When B2CoNi2Sc (space group Cccm) is calculated with vdW-DF-cx (remark: doubtful: the cell and its end members may not have kept one structure), the excess enthalpy over a mechanical mixture of P6/mmm ScCo3B2 and P6/mmm ScNi3B2 is -18.47 meV atom⁻¹.